Simulation summary

RuPt (space group R-3m, no. 166), Ag(Ru) center, biaxial ε_∥ = +1% in (0001) ({111} in cubic indices), 1/16 substitution / PBEsol / density of states within about 0.4 eV of the Fermi energy 1.251 states/eV per atom